Simulation summary

At the r2SCAN + T-matrix and Boltzmann transport level, a substitutional As impurity at the O site in monoclinic hafnium(IV) oxide (P21/c) (3-fold O site, q = +1, relaxed to an off-site As_i–V_O-like geometry, no phonon–carrier scattering, defect density 1e20 cm⁻³, isotropic average) (remark: this method missed its lab check on dopants that give free carriers; the defect's scattering is probably a little low; the host's anharmonic force constants fit less well than usual) shows a reduction in lattice thermal conductivity at 300 K of 29 % and an excess thermal resistivity at 300 K of 31 m K/kW. According to r2SCAN + T-matrix and Boltzmann transport, As on Zn's site in ZnTe (F-43m) (charge +1, no free-carrier scattering, 1e20 defects/cm³) (remark: this method missed its lab check on dopants that give free carriers; the defect's scattering is probably a little low) has a reduction in lattice thermal conductivity at 300 K of 51 % and an excess thermal resistivity at 300 K of 58 m K/kW.